With PBE0@PBE, we obtain for Mg3CdO4 [Cm, no. 8] ([010]–[001] shear strain: +1.8%) a calculated smallest direct gap of 3.963 eV.
With DFT (PBE), we obtain for CsRbHfCl6 [F-43m] a calculated smallest direct gap of 4.223 eV.